Calculated properties

ωB97X-D3(BJ) predicts that a ligand-transfer intermediate in the gas-phase reaction IrHF5 + BH3 → IrH2F4 + BH2F (quartet, whose only reacting bonds are the old B-H and the new B-F) has a r(B–F) for the bond made in the reaction of 1.38 Å and a Mayer bond index of the B-F bond that the reaction creates of 0.91.